Calculated properties

amorphous SiO2 with 4.1 OH/nm², reaction O-H* + Ir(acac)3 → O-Ir(acac)2* + Hacac (Ir(acac)3 = tris(acetylacetonato)iridium) at a full inhibitor layer of (dimethylamino)trimethylsilane (bound by SiMe3(NMe2) + H* → SiC3H9* + C2H7N; 2.8 per nm²), less one molecule per cell,, 1.45 nm² supercell, gas pressure 10 Pa by transition-state theory on optB88-vdW//r2SCAN+rVV10 (remark: not checked against measurements; one patch of a glass that a learned potential made; the slab has a lower form; with estimated vibrations) => Arrhenius activation energy for desorption of the gaseous product at 250 °C 0.96 eV, log10 of the rate coefficient for desorption of the gaseous product in s⁻¹ at 250 °C 8.6
amorphous Si3N4 with 4.3 NH2 and 4.3 NH per nm², carrying the product of N-H* + Ru(C6H6)(chd) → N-Ru(C6H6)(chd·H)*, reaction Ru(C6H6)(chd·H)* + H2 → Ru(chd·H)(H2)* + C6H6 (with the co-reactant's H-H bond parted), 1.16 nm² supercell, gas pressure 10 Pa by transition-state theory on ωB97M-V//r2SCAN+rVV10 (remark: not checked against measurements; its edge-sharing tetrahedra may be unusually reactive; one patch of a glass that a learned potential made; the precursor's own reaction is doubtful; the slab has a lower form) => Arrhenius activation energy for desorption of the gaseous product at 250 °C 0.94 eV, log10 of the rate coefficient for desorption of the gaseous product in s⁻¹ at 250 °C 7.2
amorphous HfO2 with 6.7 OH/nm², reaction [C2H3O2]* + Ru(tmm)(CO)3 → [C2H3O2]Ru(tmm)(CO)2* + CO (Ru(tmm)(CO)3 = tricarbonyl(trimethylenemethane)ruthenium) at a full inhibitor layer of acetic acid (bound by AcOH + OH* → C2H3O2* + H2O; 6.7 per nm²), less one molecule per cell,, 1.19 nm² supercell, gas pressure 10 Pa by transition-state theory on r2SCAN+rVV10 (remark: not checked against measurements; one patch of a glass that a learned potential made; with estimated vibrations) => Arrhenius activation energy for desorption of the gaseous product at 250 °C 0.15 eV, log10 of the product desorption prefactor in s⁻¹ (250 °C) 13.9, log10 of the rate coefficient for desorption of the gaseous product in s⁻¹ at 250 °C 12.4
amorphous Al2O3 with 7.2 OH/nm², reaction O-H* + B2H6 → O-B2H5* + H2, 1.11 nm² supercell, gas pressure 10 Pa by transition-state theory on r2SCAN+rVV10 (remark: not checked against measurements; one patch of a glass that a learned potential made; other bonds change too; the slab has a lower form) => Arrhenius activation energy for desorption of the gaseous product at 250 °C 0.03 eV, log10 of the product desorption prefactor in s⁻¹ (250 °C) 13.1, log10 of the rate coefficient for desorption of the gaseous product in s⁻¹ at 250 °C 12.9
amorphous TiO2 with 4.1 OH/nm², reaction O-H* + Ti(NMe2)4 → O-Ti(NMe2)3* + HNMe2 (Ti(NMe2)4 = tetrakis(dimethylamido)titanium) at a full inhibitor layer of aniline (bound by aniline + OH* → C6H6N* + H2O; 2.7 per nm²), 1.46 nm² supercell, gas pressure 10 Pa by transition-state theory on rev-vdW-DF2//r2SCAN+rVV10 (remark: not checked against measurements; a surface atom is drawn up, over an unknown barrier; one patch of a glass that a learned potential made; with estimated vibrations) => Arrhenius activation energy for desorption of the gaseous product at 250 °C 0.94 eV, log10 of the rate coefficient for desorption of the gaseous product in s⁻¹ at 250 °C 9.1